Calculated properties

crystal, theory, remark, result
amorphous Zr69Nb21Ge5Te5 oxide, r2SCAN+rVV10, a learned potential made the glass, "constant-volume specific heat (harmonic approximation, 100 K) 0.179 kJ/(kg K); constant-volume specific heat (harmonic approximation, 150 K) 0.281 kJ/(kg K); constant-volume specific heat (harmonic approximation, 200 K) 0.360 kJ/(kg K); constant-volume specific heat (harmonic approximation, 250 K) 0.418 kJ/(kg K); constant-volume specific heat (harmonic approximation, 300 K) 0.460 kJ/(kg K); constant-volume specific heat (harmonic approximation, 400 K) 0.515 kJ/(kg K)"
amorphous Hf-doped In₂O₃ (11 cation % Hf), r2SCAN+rVV10, a learned potential made the glass, "constant-volume specific heat (harmonic approximation, 500 K) 0.397 kJ/(kg K); constant-volume specific heat (harmonic approximation, 600 K) 0.407 kJ/(kg K)"
amorphous Si29Ga8Te63, r2SCAN+rVV10, a learned potential made the glass, "constant-volume specific heat (harmonic approximation, 100 K) 0.175 kJ/(kg K); constant-volume specific heat (harmonic approximation, 150 K) 0.208 kJ/(kg K); constant-volume specific heat (harmonic approximation, 200 K) 0.227 kJ/(kg K); constant-volume specific heat (harmonic approximation, 250 K) 0.238 kJ/(kg K); constant-volume specific heat (harmonic approximation, 300 K) 0.245 kJ/(kg K); constant-volume specific heat (harmonic approximation, 400 K) 0.253 kJ/(kg K)"
"amorphous nickel-aluminum-phosphorus alloy (64 at.% Ni, 20 at.% Al and 16 at.% P)", r²SCAN, a learned potential made the glass, "constant-volume specific heat (harmonic approximation, 500 K) 0.499 kJ/(kg K); constant-volume specific heat (harmonic approximation, 600 K) 0.505 kJ/(kg K)"
amorphous As29Ge23S24Se24, r2SCAN+rVV10, a learned potential made the glass, "constant-volume specific heat (harmonic approximation, 500 K) 0.372 kJ/(kg K); constant-volume specific heat (harmonic approximation, 600 K) 0.375 kJ/(kg K)"
"amorphous copper-nickel-zirconium-boron alloy (43 at.% Cu, 16 at.% Ni, 11 at.% Zr and 30 at.% B)", r²SCAN, a learned potential made the glass, "constant-volume specific heat (harmonic approximation, 500 K) 0.464 kJ/(kg K); constant-volume specific heat (harmonic approximation, 600 K) 0.474 kJ/(kg K)"
amorphous antimony-tellurium (57 at.% Sb and 43 at.% Te), r2SCAN+rVV10, a learned potential made the glass, "constant-volume specific heat (harmonic approximation, 500 K) 0.199 kJ/(kg K); constant-volume specific heat (harmonic approximation, 600 K) 0.200 kJ/(kg K)"
amorphous In39Ga35Zn26 oxide, r2SCAN+rVV10, a learned potential made the glass, "constant-volume specific heat (harmonic approximation, 100 K) 0.192 kJ/(kg K); constant-volume specific heat (harmonic approximation, 150 K) 0.278 kJ/(kg K); constant-volume specific heat (harmonic approximation, 200 K) 0.344 kJ/(kg K); constant-volume specific heat (harmonic approximation, 250 K) 0.392 kJ/(kg K); constant-volume specific heat (harmonic approximation, 300 K) 0.427 kJ/(kg K); constant-volume specific heat (harmonic approximation, 400 K) 0.470 kJ/(kg K)"